DFT results

Ba2RhNbO6 (Fm-3m)
functional: r2SCANh
calculated direct gap Eg^dir: 2.39 eV
D_calc: 7.14 g/cc
E_hull (compound itself excluded from the hull): 10 meV/atom